Task: estimate the transition-state theory on optB88-vdW//r2SCAN+rVV10 (no better than guessing on published processes) result for the initial uptake of MoCl5 after the inhibitor trimethoxy(propyl)silane (100 Pa; a full layer wherever it stays) on bare Ru(0001) vs. a-SiO2 (4.1 OH/nm²) (precursor pressure of 10 Pa) (remark: r2SCAN+rVV10 missed its lab check on sticking probabilities; first steps on ideal surfaces, not a film's selectivity; one patch of a glass that a learned potential made; the slab has a lower form; this approach missed its lab check on selectivity; uptake on Ru(0001) may be too high; uptake on SiO2 may be too low).
Answer: log10 of the uptake selectivity for Ru(0001) over SiO2 (ratio of rates) at 250 °C 21.3, log10 of the uptake selectivity for Ru(0001) over SiO2 (ratio of rates) at 400 °C 17.6 and log10 of the uptake selectivity for Ru(0001) over SiO2 (ratio of rates) at 550 °C 1.0